First-principles data

According to PBEsol, scandium at the Σ9 (221)[1-10] symmetric tilt grain boundary in bcc molybdenum (one segregated atom for every 0.89 nm² of boundary) (remark: the same calculation in r2SCAN missed its lab check) has an E_seg at the most favorable segregation site, relative to a substitutional site in bulk Mo (negative if bound) of -1.18 eV.